Crystal & Space group & experiment & Theory & Formation energy [eV/atom] \\
\hline
TaCo2Cu & P4/mmm & - & SCAN & -0.06 \\
corundum-type Ti2O3 & - & formation enthalpy = -367 kcal/mol (corundum) & SCAN+rVV10 & -3.29 \\